Simulation summary

Crystal	Space group	Functional	Result
LiDyW2O8 (lithium dysprosium double tungstate)	P2/c	r²SCAN	hole effective mass along the b axis 2.4 m_0; mh* at 12° from [10−1] 2.9 m_0; mh* at 31° from [101] 9.1 m_0
Sr5FeMo4O15	P1	r2SCAN+U	mh* at 24° from [10−1] 1.7 m_0; mh* at 7° from [111] 4.6 m_0; mh* at 17° from [1−10] 41 m_0
La3MnO6	Cmc2_1	r2SCAN+U	c-axis hole mass mh,c 11 m_0; hole effective mass along the b axis 31 m_0
AcPuN2I	P2_1/m	r2SCAN+rVV10	c-axis hole mass mh,c 3.4 m_0; hole effective mass along the b axis 34 m_0
Na2S3	C2/c	r²SCAN	hole effective mass at 13 degrees from the direction perpendicular to the ab plane 0.63 m_0; hole effective mass along the b axis 1.8 m_0; m* of holes at 13° from the a-axis 6.0 m_0
Eu(ClO4)3	P63/m	r²SCAN	hole effective mass mh* in the (001) plane 38 m_0; c-axis hole mass mh,c 16 m_0
Rb2Pb2Te2S	C2/m	r2SCAN+rVV10	effective mass of holes at 15° to the bc-plane normal 0.30 m_0; hole effective mass along the b axis 0.77 m_0; mh at 15° to [001] 2.8 m_0
CsMgScBr6	P312	r2SCAN+rVV10	hole effective mass mh* in the (001) plane 2.2 m_0
Ca2LaPaS6	R3	r2SCAN+rVV10	hole effective mass mh* in the (001) plane 3.9 m_0; c-axis hole mass mh,c 3.9 m_0
ZnFeRhO4	Imma	r2SCAN+U	c-axis hole mass mh,c 2.4 m_0; effective mass of holes in the a direction 2.5 m_0; hole effective mass along the b axis 3.4 m_0
γ′-V2O5	Pnma	r²SCAN	hole effective mass along the b axis 1.6 m_0; c-axis hole mass mh,c 3.5 m_0; effective mass of holes in the a direction 4.3 m_0
BaY2F8 (BYF)	P4/mmm	r²SCAN	hole effective mass mh* in the (001) plane 2.1 m_0
Ba2HfTiN4	P4mm	r²SCAN	hole effective mass mh* in the (001) plane 0.57 m_0; c-axis hole mass mh,c 12 m_0
KFePdO4	P2/m	r2SCAN+U	hole effective mass along the b axis 0.83 m_0; effective mass of holes in the a direction 12 m_0
C10H15Cl2CrO	P-1	r2SCAN+rVV10	mh* at 16° from [01−1] 25 m_0
C11H8O3	C2/c	r2SCAN+rVV10	m* of holes at 7° from the a-axis 4.9 m_0; hole effective mass at 7 degrees from the direction perpendicular to the ab plane 12 m_0; hole effective mass along the b axis 23 m_0
Na2ReBr6 (sodium hexabromorhenate)	R-3	r2SCAN+rVV10	hole effective mass mh* in the (001) plane 2.6 m_0; c-axis hole mass mh,c 2.8 m_0
Rb2MnZr3S8	R3m	r2SCAN+rVV10	hole effective mass mh* in the (001) plane 1.6 m_0
Ba4SrH10	R-3m	r²SCAN	hole effective mass mh* in the (001) plane 0.51 m_0; c-axis hole mass mh,c 0.73 m_0
MgPdF6	P-31c	r²SCAN	hole effective mass mh* in the (001) plane 12 m_0; c-axis hole mass mh,c 2.3 m_0
Ba3NiRu2O9	P-3m1	r2SCAN+U	hole effective mass mh* in the (001) plane 3.4 m_0; c-axis hole mass mh,c 30 m_0
Ge3As2P	C2/m	r2SCAN+rVV10	m* of holes at 4° from the a-axis 0.15 m_0; hole effective mass along the b axis 0.73 m_0; hole effective mass at 4 degrees from the direction perpendicular to the ab plane 2.7 m_0
K4UPu3O12	Immm	r²SCAN	hole effective mass along the b axis 2.1 m_0; effective mass of holes in the a direction 6.2 m_0; c-axis hole mass mh,c 7.7 m_0
GaSF	Pmn2_1	r2SCAN+rVV10	hole effective mass along the b axis 0.75 m_0; c-axis hole mass mh,c 3.4 m_0; effective mass of holes in the a direction 7.5 m_0